Calculated properties

Calculations on a (010)-oriented TiTa$_2$Mo surface (space group Immm) (9.2 Å thick film) with PET-MAD-S 1.6 (machine-learned potential) yield a surface energy of 2.61 J/m2.
Calculations on a (001)-oriented Zn$_2$ZrGe$_2$ surface (space group Cmcm) (7.6 Å thick film) with r2SCAN yield a surface energy of 1.27 J/m2.
With PET-MAD-S 1.6 (machine-learned potential), we obtain for a (010)-oriented FrLi$_2$As surface (space group Pmmn) (7.0 Å thick film) a surface energy of 0.39 J/m2.
With PET-OMat-S (machine-learned potential), we obtain for a (010)-oriented Ba$_3$Ga$_2$Ge$_2$ surface (space group Immm) (12.4 Å thick film) a surface energy of 0.57 J/m2.
With LDA, we obtain for a (101)-oriented ZrBi surface (space group P4/nmm) (13.4 Å thick film) (remark: doubtful: it includes the strain energy of another functional's geometry) a surface energy of 1.20 J/m2.
With MS2, we obtain for a (110)-oriented CrFeSi surface (space group F$\bar{4}$3m) (13.1 Å thick film) (remark: doubtful: it includes the strain energy of another functional's geometry) a surface energy of 3.09 J/m2.
With HSE06, we obtain for a (111)-oriented CdO surface (space group Pm$\bar{3}$n) (7.2 Å thick film) a surface energy of 0.60 J/m2. When CdO (Fm-3m) is measured, the mean surface energy is 0.5 J/m² (rough surface enthalpy from heat of dissolution of powder, heat of solution calorimetry).
Calculations on the (10-10) surface of NiIn6Bi2 (space group P-62m) (20.6 Å film) with HSE06 (remark: doubtful: it includes the strain energy of another functional's geometry) yield a surface energy of 0.32 J/m2.
With r2SCAN, we obtain for a (0001)-oriented Co$_3$PtNi$_3$ surface (space group P6$_3$/m) (10.2 Å thick film) a surface energy of 2.05 J/m2.
Calculations on a (110)-oriented NbPd$_2$ surface (space group I4/mmm) (9.4 Å thick film) with r²SCAN+rVV10 yield a surface energy of 2.17 J/m2.
With r2SCAN, we obtain for a (110)-oriented TiNb$_4$Mo$_5$ surface (space group P4/mmm) (6.8 Å thick film) a surface energy of 2.69 J/m2.
With vdW-DF2, we obtain for a (11$\bar{2}$0)-oriented BaLa$_2$Co surface (space group R$\bar{3}$m) (8.1 Å thick film) (remark: doubtful: it includes the strain energy of another functional's geometry) a surface energy of 0.63 J/m2.
With r²SCAN+SOC, we obtain for a (001)-oriented V$_{11}$Pt surface (space group Immm) (18.7 Å thick film) (remark: doubtful: it includes the strain energy of another functional's geometry) a surface energy of 3.06 J/m2.
With r²SCAN+D3(BJ)-ATM, we obtain for a (110)-oriented ordered AlP$_{0.5}$As$_{0.5}$ surface (space group I$\bar{4}$2d) (3.9 Å thick film) (remark: doubtful: it includes the strain energy of another functional's geometry) a surface energy of 0.85 J/m2.
With MS0, we obtain for a (11$\bar{2}$0)-oriented SrSnS$_3$ surface (space group R$\bar{3}$) (6.8 Å thick film) (remark: doubtful: it includes the strain energy of another functional's geometry) a surface energy of 0.30 J/m2.
Calculations on a (110)-oriented V$_3$Cr surface (space group P4/mmm) (4.1 Å thick film) with r2SCAN yield a surface energy of 2.91 J/m2.
Calculations on a (100)-oriented Ba$_2$HgAsBi surface (space group Cmc2$_1$) (4.8 Å thick film) with PET-OMat-S (machine-learned potential) yield a surface energy of 0.44 J/m2.
With PBEsol, we obtain for a (001)-oriented EuH$_2$ surface (space group Pnma) (6.9 Å thick film) a surface energy of 0.85 J/m2.
With r²SCAN+SOC, we obtain for a (11$\bar{2}$0)-oriented GaAl$_3$AsSb$_3$ surface (space group P3m1) (8.5 Å thick film) (remark: doubtful: it includes the strain energy of another functional's geometry) a surface energy of 0.52 J/m2.
With HISS, we obtain for a (10$\bar{1}$1)-oriented Yb$_5$Si$_3$ surface (space group P6$_3$/mcm) (11.9 Å thick film) (remark: doubtful: it includes the strain energy of another functional's geometry) a surface energy of 0.57 J/m2.
Calculations on a (11$\bar{2}$0)-oriented LaNi$_2$In surface (space group R$\bar{3}$m) (6.6 Å thick film) with PBEsol yield a surface energy of 1.29 J/m2.
Calculations on a (11$\bar{2}$0)-oriented InBiTe$_2$ surface (space group R3m) (11.0 Å thick film) with r2SCAN yield a surface energy of 0.28 J/m2.
Calculations on a (11$\bar{2}$0)-oriented Ni$_2$Au$_3$CuSn$_6$ surface (space group P$\bar{3}$1m) (10.7 Å thick film) with AM05 (remark: doubtful: it includes the strain energy of another functional's geometry) yield a surface energy of 1.04 J/m2.
With LDA, we obtain for a (010)-oriented MgIrP surface (space group P2$_1$/c) (7.7 Å thick film) (remark: doubtful: it includes the strain energy of another functional's geometry) a surface energy of 1.77 J/m2.
With LDA, we obtain for a (010)-oriented Y$_3$Ag$_2$Si$_4$ surface (space group C2/m) (4.2 Å thick film) (remark: doubtful: it includes the strain energy of another functional's geometry) a surface energy of 1.39 J/m2.
With HSE06, we obtain for a (010)-oriented RbNa$_2$H$_3$ surface (space group Immm) (9.5 Å thick film) a surface energy of 0.20 J/m2.
Calculations on a (100)-oriented Sr$_2$Pt$_4$Si$_3$ surface (space group I$\bar{4}$m2) (6.2 Å thick film) with WC (remark: doubtful: it includes the strain energy of another functional's geometry) yield a surface energy of 1.33 J/m2.
With HSE06, we obtain for a (110)-oriented Y$_2$IrNi surface (space group Amm2) (8.4 Å thick film) (remark: doubtful: it includes the strain energy of another functional's geometry) a surface energy of 1.20 J/m2.
With HSE06, we obtain for a (11$\bar{2}$0)-oriented BaCa$_2$Zn$_2$Ga$_2$ surface (space group R$\bar{3}$m) (9.1 Å thick film) (remark: doubtful: it includes the strain energy of another functional's geometry) a surface energy of 0.77 J/m2.
With PBEsol, we obtain for a (10$\bar{1}$0)-oriented Mg$_2$Ga surface (space group P$\bar{6}$2m) (9.4 Å thick film) a surface energy of 0.71 J/m2.
With SevenNet-l3i5 (machine-learned potential), we obtain for a (110)-oriented Ru$_2$CoNi$_2$Al$_5$ surface (space group P4/mmm) (6.2 Å thick film) a surface energy of 1.90 J/m2.
Calculations on a (100)-oriented BaAg$_2$Al$_2$ surface (space group P4/nmm) (6.9 Å thick film) with HSE06 (remark: doubtful: it includes the strain energy of another functional's geometry) yield a surface energy of 0.70 J/m2.